DFT results

Task: estimate the r2SCAN+rVV10 result for a shorted capacitor of polar (Pca21) Hf0.5Zr0.5O2 (001) between Mo(110) electrodes (8 cation planes thick, ordered alloy, bcc Mo strained to fit the film, abrupt single-domain model, polarization counted from cubic fluorite, with Sc in place of all the outermost cations and 1/2 O removed for each outermost cation at its top interface, polarized toward the top interface, at the interface that the polarization points toward) (remark: not checked against measurements; the film became distorted at an interface; the film reconstructed here).
Answer: O(film)–Mo(electrode) contacts per unit interface area 10.1 per nm², shortest O(film)–Mo(electrode) distance 2.11 Å, average O(film)–Mo(electrode) contact distance 2.18 Å, Sc(film)–Mo(electrode) contacts per unit interface area 27.8 per nm², shortest Sc(film)–Mo(electrode) distance 2.79 Å and average Sc(film)–Mo(electrode) contact distance 3.33 Å